Computed values

PBE gives Pb3ZrTi2O9 (space group P4mm) a unit-cell edge length a of 3.919 Å, a cell length c of 14.08 Å, a D_calc of 7.317 g/cm^3, a mean distance to the closest neighbouring atom of 2.034 Å, a minimum first-shell distance around O of 1.742 Å and a maximum distance from O to its first-shell neighbors of 2.074 Å.

PBEsol gives N₅Ti₃Zr₂ (space group R-3m, No. 166) (+1.5% isotropic strain within the (0001) plane) a unit-cell edge length a of 3.128 Å, a cell length c of 37.18 Å, a D_calc of 6.264 g/cm^3, a mean distance to the closest neighbouring atom of 2.171 Å, a minimum first-shell distance around N of 2.145 Å and a maximum distance from N to its first-shell neighbors of 2.249 Å.

PBE+D3(BJ) gives MoS₄W (space group C2/m, No. 12) (external pressure of 6 GPa) a unit-cell edge length a of 23.65 Å, a length of lattice vector b of 3.105 Å, a cell length c of 5.378 Å, a D_calc of 7.048 g/cm^3, a mean distance to the closest neighbouring atom of 2.385 Å and a minimum first-shell distance around W of 2.383 Å.

PBEsol predicts that Na3As-type rubidium antimonide (+2.4% isotropic strain within the (0001) plane) has a unit-cell edge length a of 6.440 Å, a cell length c of 11.06 Å, a D_calc of 3.163 g/cm^3, a mean distance to the closest neighbouring atom of 3.674 Å, a minimum first-shell distance around Sb of 3.659 Å and a maximum distance from Sb to its first-shell neighbors of 4.162 Å. Measurements on unstrained Rb3Sb (Na3As type, P63/mmc) find a = 6.29, c = 11.17 Å. Measurements on unstrained Rb3Sb (cubic) find a density of 3.64 g/cm³ (X-ray density).